Computed values

r²SCAN+rVV10 run on bare W(110), butylsilane adsorbed, 1.13 nm² cell finished: shortest distance from the molecule's Si to the surface's W = 2.50 Å, shortest distance from the molecule's H to the surface's W = 1.79 Å, elongation of the molecule's most stretched Si-H bond on adsorption = 20 %, net Bader charge of the adsorbed molecule = -0.71 e